First-principles data

hydrogen-terminated silicon (111) with one Si-H bond per top-layer atom, etch step (*Si)Si(OH)3 + H2O(g) + H2O(g) → *SiH + H2O(g) + Si(OH)4(g) (H2O breaking the last Si-Si back bond, with a second H2O as the proton's relay; once the site has reacted with 2 H2O), 1.15 nm² cell by HSE06-D3(BJ)//r2SCAN+rVV10 (remark: r2SCAN+rVV10 missed its lab check on barriers; may include the relief of strain in an etched pit) => reverse barrier (from an intermediate) 2.31 eV
unpassivated MgO(100) surface, etch step *OH + *OH → *O + H2O(g) (H2O forming from OH and a neighbouring OH; once the site has reacted with 2 HF), 1.41 nm² cell by HSE06-D3(BJ)//r2SCAN+rVV10 (remark: not checked against measurements; a higher saddle may lie on the way; the initial surface may have a lower form; the saddle covers only a later part of the step; the saddle covers only part of the step) => reverse barrier (from the adsorbed products) 0.64 eV
amorphous Si3N4 with NH2 and NH surface densities of 4.3 and 4.3 nm⁻², etch step (*N)3Si(NH2) + HF(g) + H2O(g) → (*N)3SiF + H2O(g) + NH3(g) (HF replacing NH2, with H2O as the proton's relay), at the Si that starts bonded to N at 1.73, N at 1.73, N at 1.79 and N at 1.79 Å, whose 1.73 Å bond breaks, 1.16 nm² cell by r2SCAN+rVV10 (remark: this method missed its lab check on barriers; a higher saddle may lie on the way; its edge-sharing tetrahedra may be unusually reactive; one patch of a glass that a learned potential made; one site of one small amorphous model; the saddle covers only a later part of the step; the saddle covers only part of the step; the surface is metastable, as it has a lower form) => reverse barrier (from the adsorbed products) 1.51 eV
α-cristobalite SiO2(101) slab terminated by 4.9 single Si–OH groups per nm² of surface, etch step (*O)2SnF2 + HF(g) + H2O(g) → (*O)SnF3···*OH + H2O(g) (HF adding across the Sn-O back bond, with H2O as the proton's relay; once the site has reacted with 1 HF; Sn in place of the reacting Si atom; the site also has a dative bond to *OH), 1.63 nm² cell by rev-vdW-DF2//r2SCAN+rVV10 (remark: r2SCAN+rVV10 missed its lab check on barriers; a barrierless path may exist; a higher saddle may lie on the way; the product is barely a minimum; the saddle covers only a later part of the step; the saddle covers only part of the step) => reverse barrier (from the adsorbed products) 0.01 eV